Calculated properties

formula  case  functional  remark  mean O 1s − In 3d core-level binding energy difference minus that of crystalline In2O3 [eV]  average O 1s − Ga 2p core-level binding energy difference minus that of crystalline β-Ga2O3 [eV]  mean O 1s − Zn 2p core-level binding energy difference minus that of crystalline ZnO [eV]
reduced-density amorphous InGaZnO4 (ρ = 5.24 g cm⁻³)  defect-free quenched configuration #7  LAK ΔSCF on r2SCAN geometries  such values missed their lab check; a learned potential made the glass  0.32  -0.10  -0.07